DFT results

formula  case  theory  smallest bond length d(Rh–Rh) [Å]  d_max(Rh–Rh) [Å]  Rh–C bond length to the adsorbate [Å]
bare Rh(111)  surface Rh atom (bonded to 9 Rh, and to C of the adsorbate; 0.2 Å above the adsorbate-free surface's top heavy atom) beside intact adsorbed acetylacetone (enol), coverage 1.01 per nm²  r²SCAN+rVV10  2.66  2.79  2.16